ωB97X-D3(BJ) gives the gas-phase reaction HfCp2Cl2 + Si(OH)(NH2)3 → Hf(OSi(NH2)3)Cp2Cl + HCl (second reactant: a molecular model of a silanol on nitride; surface modeled: silicon nitride) a Δ‡S at 298 K and 1 bar (singlet PES, referenced to separated reactants) of -196.7 J/(mol K) and a ZPE contribution to ΔH‡ relative to the separated reactants on the singlet surface of -2.6 kJ mol⁻¹.
ωB97X-D3(BJ) gives the addition channel of the gas-phase MoOCl3 + H2 reaction leading to MoH(OH)Cl3 an entropy of activation at 298 K and 1 bar (doublet pathway, from separated reactants) of -128.5 J/(mol K) and a vibrational zero-point component of Δ‡H on the doublet PES referenced to the separated reactants of 11.2 kJ mol⁻¹.
ωB97X-D3(BJ) gives the gas-phase proton-transfer reaction SiBr4 + HI → SiBr3I + HBr a Δ‡S at 298 K and 1 bar (singlet PES, referenced to separated reactants) of -131.5 J/(mol K) and a ZPE contribution to ΔH‡ relative to the separated reactants on the singlet surface of -1.5 kJ mol⁻¹.
ωB97X-D3(BJ) predicts that the gas-phase reaction HfI4 + HOSiH2OSiH2OH → Hf(OSiH2OSiH2OH)I3 + HI (second reactant: a molecular model of a pair of neighbouring silanols; surface modeled: silica) (remark: another of the model's groups binds in the highest saddle, which may lie too low) has a Δ‡S at 298 K and 1 bar (singlet PES, referenced to separated reactants) of -204.7 J/(mol K) and a ZPE contribution to ΔH‡ relative to the separated reactants on the singlet surface of -9.4 kJ mol⁻¹.
ωB97X-D3(BJ) predicts that the gas-phase silylation In(CH3)3 + SiH4 → In(SiH3)(CH3)2 + CH4 has a Δ‡S at 298 K and 1 bar (singlet PES, referenced to separated reactants) of -135.0 J/(mol K) and a ZPE contribution to ΔH‡ relative to the separated reactants on the singlet surface of 0.4 kJ mol⁻¹.
ωB97X-D3(BJ) gives gas-phase ligand exchange between TiBr4 and SiH(CH3)3 to form TiHBr3 and SiBr(CH3)3 a Δ‡S at 298 K and 1 bar (singlet PES, referenced to separated reactants) of -165.3 J/(mol K) and a ZPE contribution to ΔH‡ relative to the separated reactants on the singlet surface of 3.5 kJ mol⁻¹.
ωB97X-D3(BJ) predicts that the gas-phase ligand exchange Ni(CH2CHCH2)Cp + SiH3N(CH3)2 → Ni(N(CH3)2)Cp + SiH3CH2CHCH2 has an entropy of activation at 298 K and 1 bar relative to the separated reactants on the triplet path of -187.0 J/(mol K) and a zero-point energy contribution to the activation enthalpy relative to the separated reactants on the triplet pathway of 3.9 kJ mol⁻¹.
ωB97X-D3(BJ) gives the gas-phase abstraction Ru(EtCp)(dmpd) + CH3 → Ru(cyclo[C(CH2CH2)CHCHCHCH])(dmpd) + CH4 (dmpd: 2,4-dimethylpentadienyl) an entropy of activation at 298 K and 1 bar (doublet pathway, from separated reactants) of -145.2 J/(mol K) and a vibrational zero-point component of Δ‡H on the doublet PES referenced to the separated reactants of -3.1 kJ mol⁻¹.